According to optB86b-vdW on r2SCAN geometries, interstitial silicon (Si(i)) diffusion in Nb2N (space group P-31m) (remark: not checked against measurements) has an energy of the true interstitial above the lowest form, where it takes a host atom's site of 0.60 eV.